Calculated properties

Crystal, Space group, Case, Method, Ionization potential (IP) [eV]
Pb3SSeTe, C2/m, "(100) surface, 19.5 Å film", MS-B86bl, 4.32
delafossite ScCuO2, R-3m, "(11-20) surface, 6.4 Å film", DFT-PBEsol, 4.35